Computed values

## Ni6Sc12Te (space group Im-3, no. 204)
r²SCAN results
CIE L*: 77
CIELAB red-green coordinate a*: -2
b* value: 4
chroma (C*_ab): 5

## Nb4GaB2P (space group P-6m2)
r²SCAN results
CIE L*: 75
CIELAB red-green coordinate a*: 1
b* value: 0.00
chroma (C*_ab): 1

## Mo2OsTa6 (space group C2/m, no. 12)
r²SCAN results
average atomic basin volume of tantalum from Bader analysis: 16.0 Å^3
average atomic basin volume of molybdenum from Bader analysis: 17.2 Å^3
average atomic basin volume of osmium from Bader analysis: 21.6 Å^3

## AgPd2Pt4 (space group C2/m, no. 12)
r²SCAN results
formation energy: -0.01 eV per atom